DFT results

formula  system  method  remark  ε(+2/+1) − E_VBM (monolayer WS2) [eV]
an S vacancy with added NH near the interface of amorphous HfO2 on monolayer WS2  1.5 Å into the monolayer WS2 from interface 1  HSE06+D3(BJ)  one site in one model; one charge is only metastable; the passivant doesn't stay bonded at the defect; includes a wider rearrangement of the stack; this method missed its lab check  -0.26